First-principles data

Compound  System  Functional  Remark  Minimum Co–Cu separation [Å]  Co solute Bader net charge [e]  Additional expansion perpendicular to the boundary plane vs. the clean boundary [Å]  Magnetic moment of the Co solute [μB]
Co at the Σ9 (221)[1-10] symmetric tilt grain boundary in fcc Cu  substituting for Cu, 2.61 solute atoms per nm²  r²SCAN  the solute's site lies off the boundary plane  2.46  0.19  0.01  1.83